Computed values

formula; system; method; remark; transition level (2+/0) below Ec [eV]; EC − ε(+2/0) after any downhill hop in each charge state [eV]; (+2/0) level depth below EC, both charge states fixed at one site [eV]
an O vacancy in amorphous In-W oxide (In:W = 5:1); mean over sites; HISS; "a learned potential made the glass; not checked against measurements; single trapped electrons weren't searched, and may be lower in hybrids; leaves out sites that trap nothing; at some sites another trap is over 1 eV lower"; 0.23; 0.06; 0.56